{"formula": "WMoSSe3", "sg": "P21/m", "case": "at 1 GPa", "xc": "r2SCAN+D3(BJ)", "volume [Å³/atom]": 19}
{"formula": "Cs4Tl4Te4SeS", "sg": "P-1", "case": "under biaxial strain of -1.5% in the (001) plane", "xc": "DFT (r2SCAN)", "volume [Å³/atom]": 43}